crystal & symmetry & system & method & remark & result \\
\hline
Mo & Im-3m & Zn_Mo at a ⟨100⟩-type edge dislocation, Burgers vector b = ⟨100⟩, ξ = ⟨011⟩, glide on (011), linear defect density of 1 per 8.9 Å & RPBE on PBEsol geometries & the same calculation in r2SCAN missed its lab check in other metals & dislocation binding energy E_b (E_b > 0 means attraction) 1.08 eV \\
α-Al2O3 & - & C–vacancy defect pair (CO–VO), charge-state-specific ground-state geometry & HSE06 & not checked against measurements & relaxation volume in charge state 0 8.2 Å^3; slope of the defect formation energy versus biaxial strain in the (001) plane (tensile positive) for charge state 0 -129 meV/%; strain sensitivity of the defect formation energy under [100] uniaxial tensile stress, signed minimum over orientations (q = 0) -138 meV/%; strain derivative of the defect formation energy for uniaxial stress along [100] (tensile strain positive), charge state 0, maximum over defect orientations 27 meV/% \\